* monoclinic VKBr6 in C2/m, #12: HSE06 hybrid DFT (remark: without LO-TO splitting) highest zone-center phonon frequency 252 cm-1
* rhombohedral Pd5Pt3 in R-3m, #166: DFT (PBEsol) (remark: without LO-TO splitting) highest zone-center phonon frequency 238 cm-1
* trigonal Pb5CdSe3Te3 in P3m1, #156: DFT (PBEsol) (remark: without LO-TO splitting) highest zone-center phonon frequency 139 cm-1
* hexagonal SnAuBa in P63/mmc, #194: r2SCAN meta-GGA (remark: without LO-TO splitting) highest zone-center phonon frequency 150 cm-1
* β-zirconium monosilicide in Cmcm, #63, (010) in-plane biaxial strain of +1%: MACE-MPA-0 (machine-learned potential) (remark: without LO-TO splitting) highest zone-center phonon frequency 333 cm-1
* Ti3Al in Pmmn: DFT (PBEsol) (remark: without LO-TO splitting) highest zone-center phonon frequency 338 cm-1
* rhombohedral NbLaBa2O6 in R-3, #148: DFT (PBEsol) (remark: without LO-TO splitting) highest zone-center phonon frequency 754 cm-1
* monoclinic TiZrHfS6 in Cm, #8, uniaxial strain ∥ [010]: +2.4%, transverse dimensions constant: rVV10 (remark: without LO-TO splitting) highest zone-center phonon frequency 329 cm-1
* tetragonal PtSeO4 in I-4, #82: DFT (PBEsol) (remark: without LO-TO splitting) highest zone-center phonon frequency 672 cm-1
* CrB-type niobium monoboride, (010) in-plane biaxial strain of +3%: HSE06 hybrid DFT (remark: without LO-TO splitting) highest zone-center phonon frequency 548 cm-1
* trigonal Mo2W2NbC5 in P3m1, #156: DFT (PBEsol) (remark: without LO-TO splitting) highest zone-center phonon frequency 730 cm-1
* tetragonal Al4Au5Hf in P4/mmm, #123: DFT (PBEsol) (remark: without LO-TO splitting) highest zone-center phonon frequency 285 cm-1